Crystal; Space group; System; Functional; Remark; Result
PdNiGeSi; Pmc2₁, no. 26; biaxially strained by -1% in the (001) plane; PET-MAD-S 1.6 (machine-learned potential); -; "energy relative to the unstrained cell 1.581 meV/atom; mean in-plane stress, positive in tension -1.827 GPa"
Sn₂Ge₃SiN₈; Pm, no. 6; biaxially strained by +2% in the (001) plane; PET-MAD-S 1.6 (machine-learned potential); -; "energy relative to the unstrained cell 8.938 meV/atom; mean in-plane stress, positive in tension 5.311 GPa"
H₃AlO₃; P2₁2₁2₁, no. 19; biaxially strained by -1% in the (001) plane; GGA-PBE; -; "energy relative to the unstrained cell 1.333 meV/atom; mean in-plane stress, positive in tension -2.537 GPa"
Ga₂PAs; Cm, no. 8; biaxially strained by -1% in the (100) plane; GFN1-xTB (tight binding); -; "energy relative to the unstrained cell 1.916 meV/atom; mean in-plane stress, positive in tension -1.317 GPa"
Co₃NiSi₄; R3, no. 146; biaxially strained by -2% in the (0001) plane; GGA-PBEsol; doubtful; energy relative to the unstrained cell 12.20 meV/atom
Zn₂SSe; P4̄m2, no. 115; biaxially strained by +2.25% in the (001) plane; Stillinger-Weber (force field); -; "energy relative to the unstrained cell 6.713 meV/atom; mean in-plane stress, positive in tension 2.210 GPa"
Sc₂Ge₂Te₅; P3̄m1, no. 164; -0.5% [11̄00] uniaxial strain; rev-vdW-DF2; -; "energy relative to the unstrained cell 0.165 meV/atom; uniaxial stress, positive in tension -0.330 GPa"
MgZn3O4; P3m1; -1.2% biaxial strain in the (11-20) plane; MACE-MPA-0 (machine-learned potential); -; "energy relative to the unstrained cell 1.921 meV/atom; mean in-plane stress, positive in tension -2.049 GPa"
ZrO₂; P4₂/nmc, no. 137; -0.5% [110] uniaxial strain; PET-OMat-S (machine-learned potential); -; "energy relative to the unstrained cell 0.365 meV/atom; uniaxial stress, positive in tension -1.983 GPa"
C₃Si₂; R3m, no. 160; biaxially strained by +0.5% in the (0001) plane; GGA-PBEsol; -; "energy relative to the unstrained cell 0.857 meV/atom; mean in-plane stress, positive in tension 2.827 GPa"
In₄PSb₃; Pmm2, no. 25; uniaxially strained by +3.6% along [001], zero transverse strain; GGA-PBEsol; -; "energy relative to the unstrained cell 8.362 meV/atom; uniaxial stress, positive in tension 2.287 GPa"
ZrTi₂PdSi₄; Pm, no. 6; +1.5% [010] uniaxial strain; GGA-PBEsol; -; "energy relative to the unstrained cell 1.556 meV/atom; uniaxial stress, positive in tension 2.151 GPa"